When an In atom (neighbours O at 2.06, 2.09, 2.14, 2.16 and 2.40 Å; nearest metal Zn at 3.26 Å; 3.02 Å from the defect) at interstitial H (charge +1; as a hydroxyl; nearest metals Zn at 2.6 Å, In at 2.7 Å, In at 3.0 Å, In at 3.0 Å and In at 3.0 Å) in amorphous In-Ga-Zn-O (In:Ga:Zn = 2:1:1) is calculated with HSE06 on r2SCAN geometries (remark: such values missed their lab check, which had only other elements; a learned potential made the glass; includes a lasting rearrangement of the glass), the indium-115 quadrupolar coupling C_Q is 179 MHz and the EFG asymmetry parameter η is 0.36.
When an In atom (bonded to 6 O; 2.65 Å from the defect) at interstitial H (charge -1; as a hydroxyl; nearest metals Zn at 2.3 Å, Ga at 2.5 Å, In at 2.7 Å, In at 3.0 Å and Ga at 3.1 Å) in amorphous In-Ga-Zn-O (In:Ga:Zn = 2:3:1) is calculated with LAK on r2SCAN geometries (remark: such values missed their lab check, which had only other elements; a learned potential made the glass; it may ionize in a larger cell; metals trap two of the electrons, and in HSE06 such forms are almost never as stable as charge +1; includes a lasting rearrangement of the glass), the indium-115 quadrupolar coupling C_Q is 150 MHz.